{"compound": "coincidence interface of NiAl(110) with Ru(0001)", "system": "surface cell ratio 8:15, misorientation 30°, Ru strain ε1 = -0.2%, ε2 = -2.2%", "method": "r2SCAN", "remark": "an idealized interface", "shortest Al-Ru distance across the interface [Å]": 2.43, "shortest Ni-Ru distance across the interface [Å]": 2.44}